With HSE06 on r2SCAN geometries (VASP), we obtain for a single Se vacancy at the (0001) deformation fault (I2) in hexagonal CdSe (cadmium selenide) (space group P6$_{3}$mc, #186) (q = 0, with respect to the same defect in the bulk) (remark: not checked against measurements) a site energy E$_{site}$ in cubic (ABC) stacking at a distance of 0.4 Å from the central plane of the fault in the anion-face direction of 0.028 eV, a segregation energy in a cubic-stacked layer 3.1 Å from the fault centre towards the cation face of 0.031 eV and an E$_{site}$ (hexagonal stacking, 4.0 Å from the fault midplane toward the anion face) of -0.001 eV. Calculations on Ir substituting for Ag at the (111) coherent twin boundary in cubic Ag (space group Fm$\bar{3}$m, #225) (relative to the bulk site) with r2SCAN (VASP) (remark: not checked against measurements) yield an E$_{site}$ at d = 0.0 Å from the fault center (hexagonal layer) of 0.029 eV, a segregation energy in a cubic-stacked layer 2.4 Å from the fault centre of 0.019 eV and a segregation energy in a cubic-stacked layer 4.8 Å from the fault centre of 0.000 eV. Calculations on the Pb impurity on the (110) surface of cubic Mo (space group Im$\bar{3}$m, #229) (one Pb solute per 8.1 Å of ledge, unreconstructed vicinal (5 4 $\bar{1}$) face with ledges along [1$\bar{1}$1] and terraces 11.5 Å across, energy zero taken as Pb embedded mid-terrace in the top layer, replacing one Mo) with GGA-PBEsol (remark: not checked against measurements) yield a site energy of the solute embedded in the step edge in place of one molybdenum atom of -0.29 eV, a relative energy of the step-bound adatom configuration (additional Mo atom taken at the bulk energy per atom) of -0.27 eV and an E$_{site}$ (solute adatom on the terrace, μ_Mo = E$_{bulk}$ per atom) of 0.45 eV. With PBEsol on rescaled r2SCAN geometries (VASP), we obtain for Ni on Sc's site at the antiphase boundary on (111) in Al3Sc (space group Pm-3m) (with a shift of 1/2[1-10], relative to its site in the bulk) (remark: not checked against measurements; the reference site may not be converged; a lower structure may be missing) an E$_{site}$ at d = 1.2 Å from the fault center (neighbors: 11 Al, 1 Sc) of -0.507 eV and an E$_{site}$ at d = 3.5 Å from the fault center (next to 12 Al) of -0.092 eV. With r2SCAN (VASP), we obtain for S on Au's site at the intrinsic stacking fault on (111) in Au (space group Fm-3m) (relative to its site in the bulk) (remark: not checked against measurements; a lower structure may be missing) an E$_{site}$ at d = 1.2 Å from the fault center (hexagonal layer) of -0.128 eV, a segregation energy in a cubic-stacked layer 3.6 Å from the fault centre of -0.039 eV, a segregation energy in a cubic-stacked layer 6.0 Å from the fault centre of -0.033 eV and a segregation energy in a cubic-stacked layer 10.7 Å from the fault centre of -0.001 eV. Calculations on the Au impurity on the (111) surface of cubic Cu (space group Fm$\bar{3}$m, #225) (non-reconstructed (557) slab, (100)-type close-packed steps, terraces 12.4 Å across, Au line density 1/(7.6 Å) along the step, vs. Au substituted for an outermost-layer Cu atom at mid-terrace) with r2SCAN+rVV10 on rescaled PBEsol geometries (remark: not checked against measurements) yield a site energy of the solute embedded in the step edge in place of one copper atom of -0.04 eV, a site energy for substitution of a top-layer Cu atom at the foot of the step of 0.08 eV, a relative energy of the step-bound adatom configuration (additional Cu atom taken at the bulk energy per atom) of 0.18 eV and an E$_{site}$ (solute adatom on the terrace, μ_Cu = E$_{bulk}$ per atom) of 0.86 eV. Calculations on the Sn impurity on the (110) surface of cubic W (space group Im$\bar{3}$m, #229) (one Sn solute per 8.2 Å of ledge, unreconstructed vicinal (5 4 $\bar{1}$) face with ledges along [1$\bar{1}$1] and terraces 11.6 Å across, energy zero taken as Sn embedded mid-terrace in the top layer, replacing one W) with RPBE on rescaled PBEsol geometries (remark: not checked against measurements) yield a site energy of the solute embedded in the step edge in place of one tungsten atom of -0.43 eV, a relative energy of the step-bound adatom configuration (additional W atom taken at the bulk energy per atom) of -0.46 eV and an E$_{site}$ (solute adatom on the terrace, μ_W = E$_{bulk}$ per atom) of 0.16 eV.